| compound | space group | system | method | result | lab value |
|---|---|---|---|---|---|
| ordered Cs$_{0.5}$Rb$_{0.5}$PbBr$_3$ | Pm | - | r2SCAN+rVV10 | highest hole effective mass in any crystal direction 0.44 m0; vertical energy spacing from the valence band edge to the next band below 1.05 eV; smallest vertical gap to the next band up among states near the conduction band edge 0.19 eV; smallest separation ΔE$_{min}$ to the next band for near-edge hole states 0.90 eV | - |
| NaAc$_2$Cu$_3$O$_6$ | C2/m | - | r2SCAN+rVV10 | ρ$_{calc}$ 7.78 g/cm³; cohesive energy (E$_{coh}$) 5.24 eV per atom; density of states at the Fermi energy 0.14 per eV per atom | - |
| In$_3$O$_3$(BO$_3$) | R3 | - | r2SCAN, averaged at 300 K | direction-averaged hole mass 2.67 m0 | - |
| Mg$_6$SbAsN$_2$ | P4/mmm | carriers: holes | a calculation of masses (PBEsol's bands fitted to HSE06's, with spin-orbit coupling) | ⟨m$_h$*⟩ (HSE06) 0.27 m0; smallest eigenvalue of the HSE06 hole effective mass tensor 0.13 m0; largest principal hole effective mass (HSE06) 0.65 m0; HSE06 density-of-states hole mass m$_{dh}$ 0.33 m0; assured m*$_{DOS}$,h (HSE06) 0.33 m0; valence band complexity factor N$_v$*K* from HSE06 1.3 | - |
| CaMg$_4$SiSb$_2$ | R-3m | - | DFT-r2SCAN | electron band mass 0.27 m0 | - |
| KTlSnTe$_5$ | I4/mcm | temperature: 300 | Boltzmann equation in PET-MAD, on a structure that the potential relaxed and DFT didn't | ratio of coherences' conductivity κ$_C$ to total lattice thermal conductivity at 300 K (Boltzmann equation, machine-learned force field) 24 %; fractional four-phonon scattering rate Γ$_4$/Γ$_{tot}$ of heat-carrying phonons at 300 K from the Boltzmann transport equation (BTE) using an ML interatomic potential 13 %; phonon MFP at 50% of cumulative κ$_L$ at 300 K from the Boltzmann transport equation with an MLIP 6.5 nm | - |
| HgBi$_2$Po$_2$Te$_2$ | R-3m | - | optB88-vdW | volume 34.5 Å3/atom | - |
| NaLuO2 | R-3m | - | r2SCAN+rVV10 | volume 12.9 Å3/atom | - |
| TiWC$_2$ | P6$_3$/mmc | - | DFT-r2SCAN | density of states at the Fermi energy 0.09 per eV per atom | - |
| GaTeBr | Pnnm | - | r2SCAN+D4 | electron band mass 0.46 m0 | - |
| Li$_2$BiCuCl$_6$ | R3 | - | r2SCAN+rVV10 | static dielectric constant 10.6 | - |
| LiMgNiGe | F-43m | - | DFT-r2SCAN | average C$_{abs}$/V of a small sphere in water (λ = 700–1350 nm) 14.6 μm² per μm³; average C$_{abs}$/V of a small sphere in water (λ = 400–700 nm) 10.5 μm² per μm³ | - |
| SrRh$_2$P$_2$ | I4/mmm | - | a learned potential | energy of the lowest competing structure found in a search relative to this crystal (both relaxed with a machine-learning potential, not DFT) -37 meV/atom | - |
| AlPO$_4$ | P3$_1$21 | temperature: 300 | Boltzmann equation in PET-MAD, on a structure that the potential relaxed and DFT didn't | mean LTC at 300 K (phonon Boltzmann equation, machine-learned force field) 3.24 W/(m K); MLIP-BTE lattice thermal conductivity κ$_L$ in the best-conducting direction at 300 K 4.27 W/(m K); smallest principal value of the MLIP-based BTE lattice thermal conductivity tensor at 300 K 2.73 W/(m K); highest-to-lowest directional ratio of lattice thermal conductivity κ$_l$ at 300 K obtained by solving the BTE with a machine learning potential (MLP) 1.57; directionally averaged lattice thermal conductivity κ$_L$ of the isotopically pure crystal at 300 K from the phonon BTE with an ML potential 3.24 W/(m K); avg. phonon linewidth/frequency (300 K, BTE, ML potential) 3.9 % | - |
| 2H-PbI$_2$ | - | - | r2SCAN, of the electrons alone, at long wavelengths | Δn 0.315; refractive index 2.379 | refractive index = 2.7 |
| GaSeCl | Pca2$_1$ | - | HSE06+D3 | net magnetic moment μ 0.00 μB per atom | - |
| florenskyite (TiFeP) | - | - | DFT-r2SCAN | E$_f$ -0.97 eV per atom | - |
| Rb$_2$MgSiSe$_4$ | Fddd | - | r2SCAN+rVV10 | maximum Brillouin figure of merit n⁷p²/(ρv) 659 10⁻⁹ m² s/kg; pressure coefficient of the mean refractive index 49.07 10⁻³ per GPa; maximum stress-optic coefficient 16.58 per TPa; maximum M$_2$ (longitudinal acoustic mode) 66.79 10⁻¹⁵ s³/kg | - |
| scheelite-type LuAsO$_4$ | - | - | DFT-HSE06 | calculated E$_{gap}$ 5.91 eV | - |
| YGeTe$_3$ | R-3 | - | r2SCAN+D4 | E$_f$ -0.88 eV per atom | - |
| NaGeP | P6$_3$mc | - | DFT-PBE | E$_f$ -0.28 eV per atom | - |
| ordered Rb$_{0.5}$Li$_{0.5}$Cl | Cmcm | - | DFT-r2SCAN | high-frequency dielectric constant 2.42 | - |
| In3Sn4P3S4 | P1 | - | DFT-r2SCAN | high-frequency dielectric constant 11.40; min. optical phonon freq. (Γ point) 23 cm-1; highest zone-centre phonon wavenumber with the longitudinal-optical (LO) correction 339 cm-1 | - |
| D022 TiAl$_3$ | I4/mmm | - | DFT-PBEsol | constant-volume pressure rise per kelvin at 300 K from DFT-PBEsol 3.58 MPa/K | - |